[DFT-PBE] Sn3C2Ge (space group I-4m2): volumetric mass density = 6.163 g/cm3, mean distance to the closest neighbouring atom = 2.319 Å, a-axis length = 3.846 Å, lattice constant c = 16.49 Å, average Sn-site bond length (first coordination sphere) = 2.270 Å
[DFT-PBEsol] dicesium mercury tetrabromide (Cs2HgBr4) (space group P21): volumetric mass density = 4.694 g/cm3, mean distance to the closest neighbouring atom = 2.892 Å, a-axis length = 7.459 Å, length of lattice vector b = 7.724 Å, lattice constant c = 10.29 Å, lattice parameter β (conventional cell) = 110.2 degrees
[DFT-PBEsol] Mg2MoN2I (space group P-6m2): volumetric mass density = 5.418 g/cm3, mean distance to the closest neighbouring atom = 2.317 Å, a-axis length = 3.064 Å, lattice constant c = 11.29 Å, ⟨d⟩ from the I site to its 2 NNs = 3.064 Å
[DFT-PBE] TiGeO4 (space group Cmmm): volumetric mass density = 4.980 g/cm3, mean distance to the closest neighbouring atom = 1.930 Å, a-axis length = 6.478 Å, length of lattice vector b = 6.505 Å, lattice constant c = 2.920 Å, ⟨d⟩ from the Ti site to its 6 NNs = 1.968 Å
[DFT-PBE] ordered Zr0.5Hf0.5S2 (space group P-4m2): volumetric mass density = 5.338 g/cm3, mean distance to the closest neighbouring atom = 2.541 Å, a-axis length = 4.395 Å, lattice constant c = 6.408 Å, ⟨d⟩ from the S site to its 2 NNs = 2.541 Å
[DFT-PBE] Ta2NbCN2 (space group Cm), Cm-ordered, unlike-pair fraction 56%: volumetric mass density = 11.61 g/cm3, mean distance to the closest neighbouring atom = 2.098 Å, a-axis length = 10.52 Å, length of lattice vector b = 5.875 Å, lattice constant c = 5.263 Å, lattice parameter β (conventional cell) = 119.5 degrees
[DFT (r2SCAN)] rock-salt indium mononitride (space group Fm-3m), +1.5% uniaxial strain parallel to [001]: volumetric mass density = 8.393 g/cm3, mean distance to the closest neighbouring atom = 2.321 Å, shortest N–X distance (X in the first shell) = 2.321 Å, distance from nitrogen to the furthest atom in its first coordination sphere = 2.366 Å, mean strain normal to the load axis = -0.447 % [experimental value: unstrained InN (wurtzite, P63mc): density = 6810 kg/m³ (300 K)]
[DFT-PBEsol] ordered InP0.4As0.6 (space group Cm): volumetric mass density = 5.280 g/cm3, mean distance to the closest neighbouring atom = 2.583 Å, a-axis length = 14.08 Å, length of lattice vector b = 4.247 Å, lattice constant c = 10.40 Å, lattice parameter β (conventional cell) = 119.5 degrees